{"formula": "c-Si", "case": "C_Si-V_Si, charge -1, spin 1/2, about Cs symmetry, nucleus: Si with 3 Si at 2.37 to 2.49 Å, 3.66 Å from the atom with the most spin, mean of 2 alike", "xc": "r2SCAN on HSE06 geometries", "spin density integrated over the atom's Voronoi cell [electrons]": 0.024}